Computed values

VS2 (Pa-3) by LDA (remark: doubtful: this method may have relaxed the cell to another structure than the given one) -> highest spin magnetic moment among all atomic sites 1.230 μ_B, E − E_1T 290.4 meV/atom, Voigt–Reuss–Hill shear modulus 50.37 GPa, VRH-averaged elastic modulus E 134.5 GPa
carborundum (P3m1), biaxial ε∥ = -1%, (11-20) plane by LDA -> calculated Eg 1.66 eV [experimental value: unstrained SiC (2H, P63mc): band gap = 3.33 eV (indirect, exciton gap)]
Rh2Ir4In7Sn (Pm) by PET-OMat-S (machine-learned potential) -> E_f -0.10 eV per atom
WGe2 (I4/mmm), +1.2% biaxial strain in the (001) plane by PBEsol -> near-Fermi-level density of states (DOS, window half-width ≈ 0.2 eV) 0.269 states/eV per atom, mean Fermi velocity ⟨vF⟩ 4.426 10⁵ m/s, strain energy Es 5.439 meV/atom, average of the two in-plane principal stresses (tension taken as positive) 4.891 GPa
Al5Pd3Ru3Sn (Cmm2), biaxial ε∥ = +0.5%, (001) plane by PBEsol -> mean atomic volume 14.2 Å3/atom
OsRuZr8 (P-1) by r2SCAN+SOC -> calculated Eg 0.00 eV
Mo13TaTi2 (P4/mmm) by PET-MAD-S 1.6 (machine-learned potential) -> E_f -0.12 eV per atom
massicot (plumbous oxide) by HSE06+D3 -> longest center-to-vertex distance in the Pb coordination polyhedron 2.462 Å
YIrGe2 (Cmcm) by HSEsol -> mean atomic volume 18.9 Å3/atom
AgCoRuV (Pmmm) by PBEsol (remark: doubtful) -> Poisson's ratio νH in the Hill approximation 0.286, polycrystalline longitudinal sound velocity 6.030 km s⁻¹, transverse sound velocity vt of the polycrystalline aggregate 3.298 km s⁻¹, ΘD (elastic) 464.6 K
BaBi2O6 (P-31m) by LDA (remark: doubtful: it includes the strain energy of another functional's geometry) -> E_f -1.67 eV per atom
Nb2Ru (P-3m1) by vdW-DF-C09 -> near-Fermi-level density of states (DOS, window half-width ≈ 0.2 eV) 0.495 states/eV per atom